At the PBEsol level, HfZr3VO10 [R3m] shows a total magnetic moment per atom of 0.07 μ_B/atom.
According to SevenNet-l3i5 (machine-learned potential), Al3Zn2PdY3 [P-62m] has a c44 of 33.15 GPa, a VRH Poisson's ratio of 0.348, a polycrystalline P-wave velocity of 4.600 km s⁻¹, a transverse sound velocity vt of the polycrystalline aggregate of 2.219 km s⁻¹ and an elastic-constant Debye temperature TD of 272.3 K.